## a rearranged form of amorphous Al2O3 with F, after replacing 5.4 O per nm² by 2 F each, 1.11 nm² cell
r2SCAN+rVV10 results
remark: a rebuilt layer, which a real surface needn't reach; one patch of a glass that a learned potential made
initial mean Bader charge of surface Al later bonded to 1 added F: 2.59 e
q_Al from Bader analysis, averaged over surface Al with 1 bonded added F, after modification: 2.60 e
avg. length of intact Al–F/Al–O back bonds, before modification, surface Al binding 1 added F: 1.790 Å
average length of intact back bonds to F and O after modification, for surface Al bonded to 1 added F: 1.810 Å

## hydroxylated m-ZrO2(-111) (4.5 bridging OH/nm²) after adsorption of 1.5 HCl/nm², lateral cell area of 1.33 nm²
r2SCAN+rVV10 results
remark: a rebuilt layer, which a real surface needn't reach
initial mean Bader charge of surface Zr later bonded to 1 added Cl: 2.67 e
q_Zr from Bader analysis, averaged over surface Zr with 1 bonded added Cl, after modification: 2.65 e
mean interatomic distance, prior to modification, along the Zr–O back bonds that stay intact, for surface Zr binding 1 added Cl: 2.177 Å
dbb(Zr–O), mean over intact back bonds, after modification, surface Zr bonded to 1 added Cl: 2.160 Å